the Sc3Si5/silicon(111) interface, with Sn segregated at the interface was studied in r²SCAN, where its interfacial energy σ equals 0.66 J/m2.
the gallium antimonide/InAs1−xSbx (x = 0.25) interface, pseudomorphic on GaSb(001) was studied in HSE06+SOC, where its Ec(InAs0.75Sb0.25) - Ec(GaSb) equals -0.828 eV, its Ev(GaSb) - Ev(InAs0.75Sb0.25) equals 0.297 eV, its calculated energy gap of GaSb equals 0.589 eV and its calculated energy gap of InAs0.75Sb0.25 equals 0.059 eV.